Calculated properties

ScOF (Fddd, No. 70), neutral point defect Va<sub>O</sub>, 48-atom supercell, referenced to the pure elements / r2SCAN+D3(BJ)-ATM / energy of formation 7.1 eV
PtRh<sub>3</sub>Al<sub>4</sub> (Im-3m, No. 229) / SOGGA / formation energy per atom -1.0 eV/atom
Sc<sub>4</sub>FeBi (C2/c, No. 15) / optB88-vdW / mean density of states in a window of roughly ±0.4 eV centred on E<sub>F</sub> 0.912 states/eV per atom
Hf<sub>7</sub>ZrSi<sub>8</sub> (Cm, No. 8) / optB88-vdW (remark: doubtful: it includes the strain energy of another functional's geometry) / formation energy per atom -0.8 eV/atom
MgCd<sub>4</sub>Te<sub>5</sub>(11-20) surface (R3m, No. 160), 4.6-Å-thick slab / HISS / VBM depth below vacuum 6.2 eV
NiTeS<sub>2</sub> (R-3m, No. 166) / MACE-MPA-0 (machine-learned potential) / Hill shear modulus 10.00 GPa / E<sub>Hill</sub> 28.53 GPa / C<sub>11</sub> 99.89 GPa / C<sub>12</sub> 70.16 GPa / C<sub>13</sub> 34.05 GPa / C<sub>33</sub> 107.9 GPa
Ta<sub>4</sub>Mo<sub>3</sub>(11-20) surface (R3m, No. 160), 11.3-Å-thick slab / DFT-HSE06 (remark: doubtful: it includes the strain energy of another functional's geometry) / γ<sub>surf</sub> 2.9 J m⁻²
ScSbTe(010) surface (Pnma, No. 62), 8.1-Å-thick slab / DFT-PBEsol / calculated band gap 0.0 eV